According to optB86b-vdW, Ca2PdBr2 [P-3m1] has a density of 3.97 g/cm^3 and a decomposition energy (negative if stable) of 144 meV per atom.